crystal, space group, method, remark, lowest ω_opt(Γ) (< 0 if imaginary) [cm-1]
hexagonal BeZn2STe2, P63mc, MACE-MPA-0 (machine-learned potential), -, 24.68
tetragonal MgZr3Co2, P4/mmm, EAM (force field), -, 83.00
rhombohedral ZnGeN2, R3m, PET-MAD-S 1.6 (machine-learned potential), -, 133.1
monoclinic RhClI2, C2/m, PET-MAD-S 1.6+D3(BJ) (machine-learned potential), -, 56.56
YPdAuAg, I-4m2, SevenNet-0 (machine-learned potential), doubtful: it relaxed to a cell whose proportions differ from the given one's by over 8%, 64.78
rhombohedral Ba2Pd6GaAl, R-3, PET-OMat-S (machine-learned potential), -, 32.77
tetragonal CrMn2Co, P4/mmm, MACE-MPA-0 (machine-learned potential), -, 160.9
Sc4BBrCl4, C2/m, PET-OMAD-S (machine-learned potential), -, 64.08